Simulation summary

At the Boltzmann equation in r²SCAN level, monoclinic ZrO2 [P21/c] shows an off-diagonal fraction κOD/κL at 600 K (BTE, r2SCAN) of 14 %, an average κL (r2SCAN, 600 K) of 5.2 W/(m·K), a κph anisotropy ratio (max/min, 600 K, r2SCAN-BTE) of 1.34, a minimum over directions of the lattice thermal conductivity κl at 600 K from r2SCAN Boltzmann transport of 4.41 W/(m·K) and a mean relative phonon linewidth at 600 K (BTE, r2SCAN) of 3.6 %.